PBEsol+DMFT gives C4H8CuN2O4 (P21/c) (at 2 GPa) a largest screened d-shell local moment in the paramagnetic phase of 0.808 μB and a max. instantaneous d moment of 0.912 μB.
PBEsol+DMFT predicts that Ag2VCl5Br (I4mm) has a largest screened d-shell local moment in the paramagnetic phase of 2.119 μB and a max. instantaneous d moment of 2.426 μB.